CaIn5O8 in F-43m / r²SCAN / elongation of the equilibrium shape 1 / flatness of the equilibrium shape 1 / share of the equilibrium shape on its main form of face 56 % / mean surface energy of the equilibrium shape 0.748 J/m² / formation energy of a 5 nm particle -1.876 eV per atom / sphericity of the equilibrium shape 0.91
stephanite (Ag5S4Sb) / r2SCANh / energy of formation -0.21 eV/atom
barylite-1O (BaBe2O7Si2), (010) slab / band alignment in G0W0 (on r2SCAN's bands) (remark: about 0.6 eV less on a face of like energy) / ionisation energy by G0W0 at the most stable face 8.83 eV / electron affinity by G0W0 at the most stable face -0.37 eV
CF2Ta2 in P-3m1 / r²SCAN / energy of formation -1.73 eV/atom